First-principles data

crystal  case  method  remark  isotropic ³¹P hyperfine coupling constant [MHz]  axial hyperfine parameter b of phosphorus-31 (with A∥ = a + 2b) [MHz]
GaP  Ga-site Hg, charge 0, spin 1/2, about Cs symmetry, nucleus: P with 4 Ga at 2.36 to 2.37 Å, 3.76 Å from the atom with the most spin, mean of 2 alike  HSE06 hybrid DFT  probably depends on the cell's size; sensitive to the k-mesh; the isotropic part lacks core polarization  16.9  18.7